Calculated properties

* cubic boron monoarsenide, Ge substitutional on As (Ge_As), optimal growth conditions for doping, Ge at -0.18 eV and As at 0 eV on a chemical-potential scale where the pure elements are 0: r2SCAN with HSE06 band edges (remark: not checked against measurements) E_form at the VBM (q = -1) 1.76 eV, defect formation energy with E_F halfway between the VBM and CBM 0.84 eV
* corundum (aluminium oxide), Er substitutional on Al (Er_Al), optimal growth conditions for doping, Er at -8.33 eV and Al at -6.62 eV on a chemical-potential scale where the pure elements are 0: r2SCAN with HSE06 band edges + a polaron self-interaction correction (remark: the guest's 4f shell is frozen; not checked against measurements) E_form at the VBM (q = +1) 1.66 eV
* zircon-type ZrSiO₄, Ge substitutional on Si (Ge_Si), optimal growth conditions for doping, Ge at -3.25 eV and Si at -6.98 eV on a chemical-potential scale where the pure elements are 0: r2SCAN with HSE06 band edges (remark: not checked against measurements) E_form at the VBM (q = 0) 0.27 eV, defect formation energy with E_F halfway between the VBM and CBM 0.27 eV
* CuAu-ordered GaAlAs₂, Cr substitutional on Ga (Cr_Ga), chemically ordered alloy, growth conditions giving the lowest formation energy, Δμ(Cr) = -0.75 eV, Δμ(Ga) = -0.86 eV with respect to elemental Cr and Ga: r2SCAN with HSE06 band edges (remark: not checked against measurements) E_form at the VBM (q = +1) 1.03 eV, E_form at the VBM (q = 0) 1.47 eV, E_form at the VBM (q = -1) 2.47 eV, E_form at the VBM (q = -2) 4.20 eV, defect formation energy with E_F halfway between the VBM and CBM 1.47 eV